crystal; space group; case; method; result
Cs3PS3; #160; +0.75% uniaxial strain along [1-100]; HSE06; volume per atom 35.6 Å³/atom
GeS2 (germanium(IV) sulfide); #122; +1.2% biaxial strain in the (110) plane; GGA-PBEsol; calculated min. direct gap 2.548 eV
AgAs3; #166; -; GGA-PBEsol; volume per atom 19.1 Å³/atom
RuPt2Ag; P4/mmm; -; LAK; volume per atom 16.2 Å³/atom